Calculations on the elementary step HCOOH* → CHOH* + O* on the Ru(0001) surface precovered by 1.3 chd nm⁻² (1.59 nm² cell, chd: 1,3-cyclohexadiene) with optB88-vdW//rev-vdW-DF2 (remark: the same calculation in rev-vdW-DF2 missed its lab check on clean surfaces' barriers; the search may have missed a lower arrangement of the layer; any barrier to entering the layer is left out) yield an E_TS relative to the gas-phase reactant of -0.17 eV.
Calculations on a single adatom of Mn at a step of type A (square microfacet) on Hf(0001) with transition-state theory on RPBE with PBEsol's prefactor (remark: the same calculation in r2SCAN+rVV10 missed its lab check on barriers; functionals disagree on its spin; the slab's magnetism may be an artefact; only a scale, as the barrier is under 3 kT) yield an adatom jump rate per path on the terrace at 25 °C of 1.9e+11 s⁻¹, an adatom jump rate per path on the terrace at 100 °C of 3e+11 s⁻¹, an adatom jump rate per path on the terrace at 250 °C of 4.8e+11 s⁻¹ and an adatom jump rate per path on the terrace at 400 °C of 6.3e+11 s⁻¹.
With transition-state theory on RPBE with PBEsol's prefactor, we obtain for a single Au adatom at a close-packed step of Ta(110) (remark: the same calculation in r2SCAN+rVV10 missed its lab check on barriers) a ledge-diffusion hop rate per path along the step bottom at 25 °C of 2e+06 s⁻¹, a ledge-diffusion hop rate per path along the step bottom at 100 °C of 3e+07 s⁻¹, a ledge-diffusion hop rate per path along the step bottom at 250 °C of 6.6e+08 s⁻¹ and a ledge-diffusion hop rate per path along the step bottom at 400 °C of 3.7e+09 s⁻¹.
Calculations on the reaction Si-Si + HCl → Si-Cl + H-Si of one molecule with one Si-Si bond in hydrogenated amorphous silicon, with 10% H (modelled as H12Si108) (at one 2.29 Å bond picked for a low transition state, with the attacked Si bonded to 4 Si, and the leaving Si to 4 Si at angles of 62°, 111° and 138° to the bond, in the product) with r2SCAN+rVV10 (remark: a learned potential made the glass; other bonds change too; the attacked bond doesn't fully break) yield a QTAIM charge of the attacked Si center of 0.75 e, a QTAIM charge of the leaving Si atom of 0.04 e, a Bader charge on the Cl atom of the molecule of -0.74 e and a Bader effective charge of the H atom that undergoes transfer of -0.74 e.
Calculations on a Co_i center in α-Al2O3 in R-3c (q = -1) with r2SCAN (remark: such values missed their lab check) yield an initial-state chemical shift of the oxygen 1s binding energy for one atom 1.8 Å from the centre of the defect, referenced to the perfect lattice of -0.71 eV, an initial-state chemical shift of the oxygen 1s binding energy for one atom 1.9 Å from the centre of the defect, referenced to the perfect lattice of -0.79 eV, an initial-state chemical shift of the oxygen 1s binding energy for one atom 2.2 Å from the centre of the defect, referenced to the perfect lattice of -0.48 eV, an initial-state chemical shift of the oxygen 1s binding energy for one atom 2.5 Å from the centre of the defect, referenced to the perfect lattice of -0.45 eV, an initial-state chemical shift of the oxygen 1s binding energy for one atom 2.6 Å from the centre of the defect, referenced to the perfect lattice of -1.33 eV and an initial-state E_B(defective) − E_B(pristine) for O 1s, averaged over 2 atoms 2.8 Å from the defect center of -0.37 eV.
With ωB97M-V/C-PCM//B3LYP-D4, we obtain for NH2O⁻ attack on cluster-modeled low-k organosilicate (Si(OSiH3)2(OH)-CH3) in water with Si-C bond rupture (1 M etchant, 3 more waters treated explicitly, associative channel, distinct from the lowest-lying path found) (remark: this method missed its lab check) an activation free energy at 25 °C (largest rise from the reactants or any earlier minimum) of 148.9 kJ mol⁻¹.
Calculations on the ligand-exchange equilibrium [NbO(C2O4)(OH)(H2O)2] + C2H2O4 ⇌ [NbO(C2HO4)(C2O4)(H2O)2] + H2O in water (ligand, in any protonation state: oxalate) with r2SCAN-D4/SMD//B3LYP-D4 with 12 explicit outer waters (remark: not checked against measurements, and ωB97M-V/SMD's mean absolute error on binding constants is 2.5 log units) yield a logarithm of the equilibrium constant (log_10 K) at 25 °C of -0.4.
Calculations on randomly placed Zn atoms on Ru sites in RuAl in Pm-3m (2.8 per 100 lattice sites, or 6% of the Ru sites) with LDA on PBEsol geometries yield an electronic density of states at the Fermi energy, N(E_F) of 0.72 states/(eV atom).
With ωB97M-V/SMD//B3LYP-D4 with no outer waters, we obtain for aqueous-phase [WO(C2H3O2)(OH)2(H2O)2] (distorted octahedral, doublet, ligand bound by 1 carboxyl O; ligand, in any protonation state: acetate) a W IAO atomic charge of 1.90 e, an IAO charge on the acetate ligand of -0.54 e, an average H2O ligand charge (IAO) of 0.13 e, an average intrinsic atomic orbital (IAO) charge per OH ligand of -0.46 e, an IAO charge on the oxo ligand of -0.68 e and a q_IAO(most positive H) of 0.437 e.
Calculations on a C_Se center in antimonselite (Sb2Se3) (Wyckoff 4c, CN = 3 (Sb), d_avg = 2.87 Å, μ_i = μ_i(elemental phase)) with rev-vdW-DF2 with HSE06 band edges (remark: not checked against measurements) yield a midgap formation energy of 4.12 eV and a ground-state defect charge for E_F − E_V = E_g/2 of -2 e.
Calculations on an O atom (bonded to 2 Ga and 1 Zn; 3.47 Å from the defect) at interstitial H (charge -1; as H on metal; nearest metals Ga at 1.6 Å, Ga at 2.0 Å, Ga at 2.9 Å, In at 3.0 Å and Zn at 3.3 Å) in amorphous In-Ga-Zn oxide (In:Ga:Zn = 1:3:6) with r2SCAN (remark: not checked against measurements; a learned potential made the glass; usually not the lowest form at this charge; without the cell's charged background, about 0.2 eV higher per unit of positive charge; with the core hole its sign may differ) yield an initial-state O 1s core-level binding energy shift relative to the O average in the defect-free film of 0.37 eV and an initial-state chemical shift of the O 1s XPS binding energy from the same atom's defect-free value of -0.08 eV.
Calculations on a C atom (bonded to 2 O and C) of intact adsorbed acetic acid on fluorinated w-ZnO(10-10), 11.9 F nm⁻² (θ = 0.75 nm⁻²) with r2SCAN ΔSCF on r2SCAN+rVV10 geometries (remark: its lab check passed, but had no case like this; the surface is metastable, as it has a lower form; less sure, as electrons probably drifted into a level that the hole pulls down) yield a C 1s core-level binding energy (CLBE, from the surface's pre-adsorption vacuum level, aligned to one measured peak) of 295.50 eV.
With transition-state theory on RPBE//r2SCAN+rVV10, we obtain for the reaction CH2CH(CH3)2* → H* + CH2C(CH3)2(g) (β-hydride elimination; the group's β H atom goes to a surface Ge atom that is two bonds from its site) at the two atoms of one dimer (Ge-CH2CH(CH3)2 and Ge-H) on clean Si(001)-2×1 apart from a top layer of Ge (in-plane supercell area of 2.36 nm²) (remark: not checked against measurements; a state with two lone dangling bonds may have a lower, spin-polarized form) a log₁₀(k/s⁻¹) for barrier crossing at 400 °C of 4.1, a log₁₀(k/s⁻¹) for barrier crossing at 600 °C of 6.3, a log₁₀(k/s⁻¹) for barrier crossing at 800 °C of 7.6 and a log₁₀(k/s⁻¹) for barrier crossing at 1000 °C of 8.6.
Calculations on the etch step (*Si)2(*SiCl)SiCl + HCl(g) → (*Si)(*SiCl)SiCl2 + *SiH (HCl breaking the Si-Si back bond; doped with P; P in place of a subsurface Si, two bonds from the site) on silicon (100) surface in the 2×1 reconstruction with one chlorine atom at each end of every dimer (simulation cell of 1.18 nm²) with RPBE//r2SCAN+rVV10 (remark: not checked against measurements; a state is metallic, and so sensitive to the k-mesh) yield an adsorption energy ΔE_ads of the unreacted species (more negative = more strongly bound) of 0.06 eV and a ΔE_rxn (separated reactants → product, best site found) of 0.90 eV.
With HSE06 on r2SCAN geometries, we obtain for a Ga atom (bonded to 4 O; 2.90 Å from the defect) at an O vacancy holding two H (charge 0; as two H on metals; the missing O was bonded to 3 Ga; nearest metals Ga at 1.9 Å, Ga at 2.3 Å, Ga at 2.4 Å, Ga at 2.9 Å and Ga at 3.0 Å) in In-Ga-O in the amorphous phase (In:Ga at. ratio 1:2) (remark: such values missed their lab check; a learned potential made the glass) a ⁷¹Ga quadrupole coupling C_Q (eQV_zz/h) of 21.2 MHz.
With LAK on r2SCAN geometries, we obtain for a Ga atom (with a share of the trapped electrons; neighbours O at 1.84, 1.91 and 2.04 Å; nearest metal Zn at 2.41 Å; 4.08 Å from the defect) at interstitial H (charge -1; as a hydroxyl; nearest metals Zn at 2.2 Å, Ga at 2.5 Å, Zn at 2.5 Å, Zn at 2.7 Å and Ga at 3.0 Å) in Ga-Zn-O in the amorphous phase (Ga:Zn at. ratio 1:1) (remark: such values missed their lab check; a learned potential made the glass; metals trap two of the electrons) a ⁷¹Ga quadrupole coupling C_Q (eQV_zz/h) of -27.5 MHz and an electric field gradient asymmetry parameter of 0.84.
Calculations on hexagonal Co in P6_3/mmc ((10-10) biaxial tension, equal in-plane strains, zero out-of-plane normal stress) with r2SCAN yield a true stress averaged over the two in-plane directions at ε_biax = 0.8% of 2.33 GPa, a true stress averaged over the two in-plane directions at ε_biax = 1.4% of 4.02 GPa, a true stress averaged over the two in-plane directions at ε_biax = 1.7% of 4.75 GPa, a true stress averaged over the two in-plane directions at ε_biax = 2% of 5.43 GPa and a true stress averaged over the two in-plane directions at ε_biax = 2.2% of 5.68 GPa.
With r2SCAN, we obtain for an O atom (bonded to 1 In and 2 Ga; 2.64 Å from the defect) at interstitial H (charge -1; as H on metal; nearest metals In at 1.8 Å, Ga at 2.1 Å, In at 2.7 Å, In at 2.9 Å and In at 3.3 Å) in In-Ga-O in the amorphous phase (In:Ga at. ratio 3:1) (remark: such values missed their lab check; a learned potential made the glass; usually not the lowest form at this charge) a ¹⁷O quadrupolar coupling constant C_Q of 5.97 MHz and an electric field gradient asymmetry parameter of 0.40.
With rev-vdW-DF2 with HSE06 band edges, we obtain for Li on Ba's site in tetragonal BaTiO3 in P4mm (with the pure elements as reservoirs) (remark: the perfect host is probably unstable at 0 K; not checked against measurements) a midgap formation energy of 3.91 eV and a ground-state defect charge for E_F − E_V = E_g/2 of -1 e.
With HSE06, we obtain for an O-vacancy complex with 2 N in place of 2 neighboring O, near the interface between amorphous HfO2 and the amorphous InGa3Zn2O8 beneath it (within non-crystalline InGa3Zn2O8, 0.7 Å from interface no. 1) (remark: one site in one model; one charge is only metastable; the glass itself may hold the carrier; involves a charge at which two N have bonded as N2 or its anion; the defect moves or rebonds away from this site; includes a wider rearrangement of the stack; this method missed its lab check) a defect level (+5/+4) above E_V of a-InGa3Zn2O8 of 3.00 eV and a defect level (+4/+3) above E_V of a-InGa3Zn2O8 of 3.13 eV.
Calculations on amorphous solid Ru36Si54O10 (melt-quench model) with PBEsol (remark: its elements have begun to separate, so it may depend on the cell's size; a learned potential made the glass) yield an O-to-closest-O separation (typ.) of 2.54 Å, a typical interatomic distance from oxygen to the closest ruthenium of 3.28 Å, a typical interatomic distance from oxygen to the closest silicon of 1.67 Å, a Ru-to-closest-Ru separation (typ.) of 2.83 Å, a typical interatomic distance from ruthenium to the closest silicon of 2.34 Å and a Si-to-closest-Si separation (typ.) of 2.55 Å.
Calculations on the S_O-O_i complex in β-Ga2O3 in C2/m (energetically preferred configuration in each charge state) with DD-r2SCAN (remark: not checked against measurements) yield a relaxation volume in charge state 0 of 19.6 Å³, a biaxial strain coefficient of the formation energy, (001) plane, tensile strain positive, charge state q = 0 of -242 meV/% and a strain derivative of the defect formation energy under uniaxial tension along [100], charge state 0 of -36 meV/%.
Calculations on the Mg_Al-Ti_Al complex in wurtzite AlN (charge +1, spin 1/2, about Cs symmetry, nucleus: N with 3 Al at 1.91 Å and 1 Mg at 2.21 Å, with the most spin) with HSE06 yield an isotropic part of the nitrogen-14 hyperfine tensor of 16.6 MHz, a nitrogen-14 anisotropic hyperfine parameter (A∥ − a)/2 of 31.0 MHz, an e²Qq/h (¹⁴N) of 5.23 MHz, an asymmetry parameter η of 0.00, a Voronoi atomic spin population ρ of 0.656 electrons and a s-projected spin magnetization within the atom's PAW sphere of 0.014 electrons.
Calculations on gaseous C2F3I (name: trifluoroiodoethylene) with G0W0@ωB97X-D3(BJ)//ωB97X-D3(BJ) (remark: not checked against measurements) yield an IE of occupied level 11, numbered from the top with degenerate levels merged of 20.4 eV, an IE of occupied level 12, numbered from the top with degenerate levels merged of 21.7 eV, an IE of occupied level 13, numbered from the top with degenerate levels merged of 22.9 eV, an IE of occupied level 14, numbered from the top with degenerate levels merged of 26.0 eV, an IE of occupied level 15, numbered from the top with degenerate levels merged of 39.0 eV and an IE of occupied level 16, numbered from the top with degenerate levels merged of 40.3 eV.
With r2SCAN+rVV10, we obtain for a gain peak (mostly the symmetric C-H stretch of CH3 bonded to C) in the infrared difference spectrum (after less before, reacting groups only, field normal to the surface, 20 cm-1 line width) of the step Ru(dmbd)(CO)3 → Ru(dmbd)(CO)2* + CO (dmbd = 2,3-dimethylbutadiene) on β-phase Si3N4 (0001) surface with areal densities of 6.0 NH2/nm² and 6.0 NH/nm² (in-plane cell area of 1.5 nm²) (remark: not checked against measurements; the product may have lower forms) an IR intensity gained per cell (single-line equivalent at equal height) of 13 km/mol.
Calculations on an O atom (of a hydroxyl; neighbours Ga at 1.91 Å (which has 4 O), Zn at 2.23 Å (5 O), In at 2.30 Å (6 O); H at 1.012 Å; 1.01 Å from the defect) at interstitial H (charge +1; as a hydroxyl; nearest metals Ga at 2.2 Å, Zn at 2.4 Å, Zn at 2.6 Å, Ga at 2.9 Å and In at 2.9 Å) in a-InGaZnO (In:Ga:Zn = 2:1:3) with r2SCAN (remark: such values missed their lab check; a learned potential made the glass) yield a ¹⁷O quadrupolar coupling constant C_Q of 4.03 MHz and an electric field gradient asymmetry parameter of 0.76.
Calculations on an In atom (bonded to 6 O; 3.50 Å from the defect) at an O vacancy (charge 0; the missing O was bonded to 4 In; nearest metals In at 1.8 Å, In at 2.1 Å, In at 2.2 Å, In at 2.8 Å and In at 3.5 Å) in a-InGaZnO (In:Ga:Zn = 4:1:1) with LAK on r2SCAN geometries (remark: such values missed their lab check, which had only other elements; a learned potential made the glass; includes a lasting rearrangement of the glass; the sign means little, as η is near 1) yield a C_Q (e²qQ/h) of ¹¹⁵In of 232 MHz.
With binary-encounter-Bethe (BEB) theory on G0W0 levels//ωB97X-D3(BJ), we obtain for gaseous Si(NC4H8) (name: (pyrrolidino)silicon) (remark: not checked against measurements) an electron energy at the peak of the ionisation cross section of 67 eV.
Calculations on the reaction Ni(CH2CHCH2)(Cp)* + H* → Ni(CH2CHCH2)* + CpH* on Ni/Si-terminated NiSi(111) precovered with 2.6 H per nm² (1.16 nm² cell) with optB88-vdW//rev-vdW-DF2 (remark: the same calculation in rev-vdW-DF2 missed its lab check on clean surfaces' barriers; the layer rearranges into a higher form than its reference, and a lower one may exist; the clean surface's value is doubtful; the clean surface was searched harder than the layer; DFT didn't follow the whole path; it binds differently on the clean surface) yield a coverage-induced shift of the transition-state energy from its clean-surface value, both relative to the gas phase of 0.28 eV.
With optB88-vdW//rev-vdW-DF2, we obtain for SiH2I adsorbed on the CH3CH(CH3)O-precovered, Si-terminated C54-TiSi2(111) surface (4.4 CH3CH(CH3)O/nm²) (in-plane cell area 1.36 nm²) (remark: the same calculation in rev-vdW-DF2 missed its lab check on clean surfaces; the surface itself rearranges; the layer rearranges into a higher form than its reference, and a lower one may exist; the layer has a lower arrangement that the search missed; the search may have missed a lower arrangement of the layer) a ΔE_f (vs. SiH4(g), HI(g), H2(g)) of -0.62 eV and a coverage-induced change in adsorption energy from the clean surface (positive if weaker) of 0.84 eV.
With RPBE on r2SCAN geometries, we obtain for dissolved Bi in TiAl3 in I4/mmm (rich limits set by the pure elements or spontaneous vacancies, ignoring other compounds) (remark: the same calculation in r2SCAN missed its lab check; this route is in doubt) an equilibrium E_a for Al-vacancy-assisted diffusion from the ground-state site, Ti-rich of 2.24 eV and an equilibrium activation energy Q for diffusion via Al vacancies in the Al-rich limit, measured from its lowest-energy site of 2.76 eV.
Calculations on the band of the Hf-O stretch of OH bonded to two Hf (mixed with the bend of OH bonded to two Hf; the higher in wavenumber of 2 such; one mode per cell) at the reacting site before the step O-H* + O-Hf(OH)3* → (O)2Hf(OH)2* + H2O (earlier: HfCl4 binds at O-H and loses Cl as HCl, then H2O replaces the grafted group's Cl with OH, releasing HCl (three times)) on hydroxylated monoclinic HfO2(-111), with 2.3 terminal OH and 2.3 bridging OH per nm² (1.3 nm² cell) with r2SCAN+rVV10 (remark: not checked against measurements; less sure, as it couples to atoms that were held) yield an IR intensity per cell with the field normal to the surface of 27 km/mol.